HSE predicts that polar o-Hf<sub>0.5</sub>Zr<sub>0.5</sub>O<sub>2</sub> (Pca2_1) with a cation sublattice that is 12.5% V and 3.12% vacant, the vacancies compensating the V (unstressed, one Zr<sub>14</sub>Hf<sub>13</sub>V<sub>4</sub>O<sub>64</sub> special quasi-random structure, single-domain, long axis labelled 1, positive 3 along the polarization relative to the fluorite parent phase) (remark: not checked against measurements; the polar phase is strongly distorted) has an elastic modulus C11 of 166 GPa, an elastic modulus C22 of 302 GPa, an elastic modulus C33 of 277 GPa, an elastic modulus C23 of 104 GPa, an elastic modulus C13 of 32 GPa and an elastic modulus C12 of 80 GPa.